Compound, Space group, Theory, Mean density of states in a window of roughly ±0.2 eV centred on EF [states/eV per atom]
Al3NiTa2, R-3m, mBEEF, 0.497
SnAg5, C2, r2SCAN, 0.277